Calculated properties

r2SCAN+rVV10 run on bare Si(111), with adatoms and rest atoms (2×2), surface Si atom (bonded to 3 Si, and to Si of the adsorbate; 1.1 Å below the adsorbate-free surface's top heavy atom) beside reacted SiH2Cl2 (split into ClH2Si (on Si) and Cl (on Si)), coverage 0.65 per nm² (remark: the real surface's full reconstruction is left out; other products may be lower) finished: length of the Si–Si bond = 2.34 Å, Si–Si(adsorbate) bond length = 2.35 Å
r2SCAN+rVV10 run on clean Si0.5Ge0.5(100)-p(2×2) with buckled dimers, surface Si atom (bonded to Si and 2 Ge, and to Cl of the adsorbate; 0.7 Å below the adsorbate-free surface's top heavy atom) beside intact adsorbed ZrCl4, coverage = 0.82/nm2 (remark: one random arrangement of the alloy) finished: length of the Si–Si bond = 2.33 Å, d_min(Si–Ge) = 2.39 Å, longest Si–Ge bond length = 2.47 Å, Si–Cl bond length to the adsorbate = 2.26 Å